crystal, symmetry, case, theory, remark, max. long-lived d moment (PM state) [Bohr magnetons], largest instantaneous d-electron local moment [Bohr magnetons]
trigonal barium titanium manganese selenide Ba2TiMnSe6, P-3m1, "(10-10) slab, 6.0 Å film", PBEsol+DMFT, not the ground state, 2.948, 3.219
Mg3MnN3, P-3, "neutral Mg interstitial, 42-atom cell", PBEsol+DMFT, -, 2.635, 2.976
orthorhombic nickel zinc oxide Ni4ZnO5, Immm, -, PBEsol+DMFT, not the ground state, 1.889, 1.916
orthorhombic ClHMnO, Cmc2_1, "neutral oxygen vacancy, 32-atom cell", PBEsol+DMFT, -, 4.874, 4.886
orthorhombic La-Sc-Ni compound LaScNi10, Pmmm, "neutral nickel vacancy (site 1 of 5), 24-atom cell", PBEsol+DMFT, -, 0.228, 1.029
Mn2FeAl3, P4/mmm, "Ga substituting for Al (13-fold site), 1 in 12", PBEsol+DMFT, -, 2.630, 3.019
triclinic lithium silver manganese chloride Li2AgMnCl6, P1, "neutral lithium vacancy (site 2 of 2), 30-atom cell", PBEsol+DMFT, -, 4.207, 4.295
rhombohedral indium iron iridium oxide In3FeIr4O14, R-3m, -, PBEsol+DMFT, -, 4.702, 4.736